First-principles data

hybrid DFT (HSE06) run on ZrCu₂Na₂Se₄ (space group C2/m, monoclinic) finished: computed VBM–CBM gap = 0.39 eV
DFT (r2SCAN) run on SnZnSc₂ (space group P4/mmm, tetragonal) finished: Sn 5p PDOS per atom integrated over occupied states = 3.5, Sn 5p-band center vs. EF (occupied states) = -2.86 eV
r2SCAN+rVV10 shifted to the HSE06 gap run on Zr₆FeCl₁₅ (space group Im-3m, cubic) finished: refractive index n (λ → ∞) = 2.36, electronic part of the relative permittivity (εel) = 5.58, refractive index at 589 nm = 2.65, optical absorption edge at 1 μm⁻¹ (direct transitions only) = 1.97 eV, computed absorption onset energy minus bandgap = 1.41 eV, optical absorption edge at 10 μm⁻¹ (direct transitions only) = 2.45 eV
DFT (r2SCAN) run on La₄N₂Se₂S (space group C2/m, monoclinic) finished: elastic modulus c46 = -3.1 GPa
DFT (r2SCAN) run on Mg₂YBa (space group P4/mmm, tetragonal) finished: product of resistivity and electron mean free path along the least favourable axis = 27.8 ×10⁻¹⁶ Ω m², transport spin polarisation = -9 %
DFT (r2SCAN) run on KCsSeS (space group P3m1, trigonal) finished: r2SCAN-calculated gap in the absence of spin-orbit effects = 1.47 eV
DFT (r2SCAN) run on CoTiSi (space group P-62m, hexagonal) finished: minimum cobalt–silicon bond distance d_min = 2.34 angstrom, minimum titanium–cobalt bond distance d_min = 2.52 angstrom
r2SCAN+rVV10 run on C₃₂H₃₀CoN₂O₁₀ (space group P-1, triclinic) finished: magnetic moment = 0.04 μB per atom
r2SCAN+U run on Mn₃CoO₈ (space group R-3m, rhombohedral) finished: Co 3d PDOS per atom integrated over occupied states = 6.9, band center ε_3d − E_VBM of occupied Co states = -3.25 eV, Mn 3d PDOS per atom integrated over occupied states = 4.8, band center ε_3d − E_VBM of occupied Mn states = -3.64 eV, O 2p PDOS per atom integrated over occupied states = 4.8, band center ε_2p − E_VBM of occupied O states = -2.67 eV
DFT (r2SCAN) run on ReLi₈O₆ (space group R-3, rhombohedral) finished: absolute value of the spin moment μS at the Re site (SOC included) = 1.47 μ_B
r2SCAN+rVV10 run on PdNb₂S₆ (space group C2/m, monoclinic) finished: elastic modulus c11 = 41.8 GPa, elastic modulus c12 = 14.0 GPa, elastic modulus c13 = 21.2 GPa, elastic modulus c22 = 180 GPa, elastic modulus c23 = 29.5 GPa, elastic modulus c33 = 175 GPa
DFT (r2SCAN) run on Ru₂MnNb (space group P4/mmm, tetragonal) finished: formation enthalpy = -0.29 eV atom⁻¹